First-principles data

[HSE06] PbCdSTe (Pmm2), point defect Va_S^0 (next to 2 Cd and 4 Pb), 32-atom cell, from the pure elements (remark: doubtful: it includes the strain energy of another functional's geometry): formation enthalpy = 1.88 eV
[PBEsol] Ir6CoGa5 (Immm), neutral Ga vacancy (site 3 of 3), 24-atom cell, from the pure elements: formation enthalpy = 1.91 eV
[WC] Ge3Si2C3 (Fmm2), neutral Ge-on-Si antisite, 64-atom cell, from the pure elements (remark: doubtful: it includes the strain energy of another functional's geometry): formation enthalpy = 0.97 eV
[r2SCAN+rVV10] ScVF6 (Fm-3m), neutral antisite vanadium on the Sc sublattice, 32-atom cell, from the pure elements (remark: doubtful: the cells may be in different spin or electronic states, so their differences needn't come from the stated change): formation enthalpy = 3.93 eV
[SCAN] AgTlSnF6 (P312), point defect Ar_i^0, 27-atom cell, from the pure elements (remark: doubtful: it includes the strain energy of another functional's geometry): formation enthalpy = 0.19 eV
[PET-MAD-S 1.6 (machine-learned potential)] Nb2Pt9Au (P4/mmm), point defect Va_Pt^0 (site 4 of 4), 24-atom cell, from the pure elements: formation enthalpy = 1.82 eV
[r2SCAN+D3(BJ)-ATM] Cd2Hg3STe4 (Cm), neutral Te vacancy (site 4 of 4), 30-atom cell, from the pure elements: formation enthalpy = 1.18 eV
[r2SCAN+D3(BJ)-ATM] Hg2Zn4S5Se (P3m1), point defect S_Hg^0 (site 1 of 2), 36-atom cell, from the pure elements: formation enthalpy = 1.87 eV
[MACE-MPA-0 (machine-learned potential)] SrBiO3 (R3), neutral Sr vacancy (site 2 of 2), 30-atom cell, from the pure elements: formation enthalpy = 6.62 eV
[PBEsol] CaNi5 (P6/mmm), point defect Va_Ca^0, 36-atom cell, Ni-rich: formation enthalpy = 3.17 eV
[r2SCAN] ScAl2N3 (P3m1), neutral Sc-on-Al antisite (site 3 of 4), 48-atom cell, from the pure elements: formation enthalpy = -0.38 eV
[MACE-MPA-0 (machine-learned potential)] ordered W0.25Mo0.75Se1.75Te0.25 (Pm), point defect Se_Mo^0 (next to 4 Se and 2 Te), 24-atom cell, from the pure elements (remark: doubtful: it includes the strain energy of another functional's geometry): formation enthalpy = 3.86 eV
[r2SCAN] MnPd2Ga (P4/mmm), point defect Ga_Pd^0, 32-atom cell, from the pure elements (remark: doubtful: it includes the strain energy of another functional's geometry): formation enthalpy = 1.11 eV
[HSE06] MgNiP2O7 (C2), point defect Va_O^0 (site 3 of 4), 33-atom cell, from the pure elements (remark: doubtful: it includes the strain energy of another functional's geometry): formation enthalpy = 4.47 eV
[HSE06] YPdTl (P31m), point defect Va_Pd^0 (next to 3 Tl and 6 Y), 27-atom cell, from the pure elements (remark: doubtful: it includes the strain energy of another functional's geometry): formation enthalpy = 2.18 eV
[PBEsol] Cd2Zn4S5Se (Cm), point defect Va_Cd^0 (next to 2 S and 2 Se), 36-atom cell, from the pure elements: formation enthalpy = 2.82 eV